DFT results

Formula, Case, Functional, Remark, Result
amorphous In-Ga-Zn oxide (In:Ga:Zn = 3:1:2), "O atom (bonded to 3 In and 1 Ga; 2.42 Å from the defect) at an O vacancy holding two H (charge 0; as two H on metals; the missing O was bonded to 1 In and 2 Zn; nearest metals Zn at 2.0 Å, In at 2.0 Å, Zn at 2.3 Å, In at 3.2 Å and Ga at 3.5 Å)", LAK on r2SCAN geometries, such values missed their lab check; a learned potential made the glass, C_Q(¹⁷O) -3.28 MHz
amorphous In-Ga mixed oxide with a molar In-to-Ga ratio of 1:1, "O atom (bonded to 2 In and 1 Ga; 2.97 Å from the defect) (the higher in coupling of 2 such) at an O vacancy (charge +2; the missing O was bonded to 1 In and 2 Ga; nearest metals Ga at 1.7 Å, Ga at 1.8 Å, In at 2.1 Å, Ga at 2.9 Å and Ga at 3.2 Å)", HSE06 on r2SCAN geometries, such values missed their lab check; a learned potential made the glass; includes a lasting rearrangement of the glass, C_Q(¹⁷O) 6.13 MHz
amorphous Ga-Zn mixed oxide with a molar Ga-to-Zn ratio of 1:5, "O atom (bonded to 4 Zn; 2.92 Å from the defect) at interstitial H (charge -1; as a hydroxyl; nearest metals Zn at 2.3 Å, Zn at 2.4 Å, Zn at 2.6 Å, Ga at 2.6 Å and Zn at 2.6 Å)", DFT (r2SCAN), "such values missed their lab check; a learned potential made the glass; metals trap two of the electrons, and in HSE06 such forms are almost never as stable as charge +1; includes a lasting rearrangement of the glass", C_Q(¹⁷O) -1.55 MHz; EFG asymmetry parameter η 0.46
amorphous oxide with a metal composition of In:Ga:Zn = 5:1:6, "O atom (bonded to 1 Ga and 2 Zn at 1.82 to 1.98 Å), quenched, defect-free, sample ID 6", HSE06 on r2SCAN geometries, such values missed their lab check; a learned potential made the glass, C_Q(¹⁷O) 4.16 MHz
amorphous oxide with a metal composition of In:Ga:Zn = 1:3:2, "O atom (bonded to 1 In, 1 Ga and 2 Zn; 3.07 Å from the defect) at an O vacancy (charge +2; the missing O was bonded to 1 In, 1 Ga and 2 Zn; nearest metals Ga at 2.0 Å, Zn at 2.1 Å, Zn at 2.5 Å, In at 2.7 Å and Ga at 3.5 Å)", HSE06 on r2SCAN geometries, such values missed their lab check; a learned potential made the glass; includes a lasting rearrangement of the glass, C_Q(¹⁷O) 2.28 MHz
amorphous In-Zn mixed oxide with a molar In-to-Zn ratio of 1:5, "O atom (bonded to 1 In and 3 Zn; 2.98 Å from the defect) at an O vacancy holding one H (charge +1; as H on metal; the missing O was bonded to 2 In and 2 Zn; nearest metals Zn at 1.9 Å, In at 2.2 Å, In at 2.4 Å, Zn at 2.7 Å and Zn at 3.6 Å)", DFT (r2SCAN), such values missed their lab check; a learned potential made the glass, C_Q(¹⁷O) 2.07 MHz; EFG asymmetry parameter η 0.25
amorphous In-Ga-Zn oxide (In:Ga:Zn = 1:3:6), "O atom (bonded to 1 In, 1 Ga and 1 Zn; 2.82 Å from the defect) at an O vacancy holding two H (charge +2; as one H on metal and a hydroxyl; the missing O was bonded to 4 Zn; nearest metals Zn at 1.8 Å, Zn at 2.1 Å, Zn at 2.7 Å, Zn at 2.9 Å and Ga at 3.5 Å)", LAK on r2SCAN geometries, such values missed their lab check; a learned potential made the glass, C_Q(¹⁷O) 4.61 MHz
amorphous In-Zn mixed oxide with a molar In-to-Zn ratio of 1:1, "O atom (bonded to 3 In and 1 Zn at 1.98 to 2.45 Å), quenched, defect-free, sample ID 5", HSE06 on r2SCAN geometries, "such values missed their lab check; a learned potential made the glass; the sign means little, as η is near 1", C_Q(¹⁷O) -2.35 MHz